DFT results

Crystal, System, Method, Remark, Result
a-InZnO (In:Zn = 1:2), "O atom (bonded to 2 In and 2 Zn; 3.91 Å from the defect) at interstitial H (charge -1; as H on metal; nearest metals Zn at 1.6 Å, Zn at 1.7 Å, Zn at 3.2 Å, Zn at 3.2 Å and Zn at 3.2 Å)", LAK on r²SCAN geometries, such values missed their lab check; a learned potential made the glass; usually not the lowest form at this charge, ¹⁷O quadrupolar coupling constant C_Q 1.64 MHz
a-GaZnO (Ga:Zn = 5:1), "O atom (bonded to 3 Ga at 1.84 to 1.95 Å), defect-free, melt-quenched sample 5", r²SCAN with semicore states, such values missed their lab check; a learned potential made the glass, ¹⁷O quadrupolar coupling constant C_Q 6.07 MHz
a-InGaZnO4 obtained at a quenching rate of 3 K ps⁻¹, "O atom (bonded to 2 In and 1 Ga; to 3 In and 1 Ga without the defect; 3.73 Å from the defect) at interstitial H (charge -1; as a hydroxyl; nearest metals Zn at 2.5 Å, In at 2.5 Å, Zn at 2.5 Å, In at 2.6 Å and Zn at 2.6 Å)", r2SCAN, "such values missed their lab check; a learned potential made the glass; it may ionize in a larger cell; metals trap two of the electrons, and in HSE06 such forms are almost never as stable as charge +1; includes a lasting rearrangement of the glass", ¹⁷O quadrupolar coupling constant C_Q 3.94 MHz; quadrupole asymmetry parameter η 0.19
amorphous In-Ga oxide (In:Ga = 1:5), "O atom (bonded to 2 In and 1 Ga at 1.86 to 2.13 Å), defect-free, quenched sample 8", LAK on r²SCAN geometries, such values missed their lab check; a learned potential made the glass, ¹⁷O quadrupolar coupling constant C_Q 4.87 MHz